Simulation summary

1. monoclinic Pt5 Y4 Zn1 in C2/m, monoclinic: DFT-r2SCAN average Bader volume of Y 14.7 Å³, average Bader volume of Pt 26.3 Å³, average Bader volume of Zn 13.8 Å³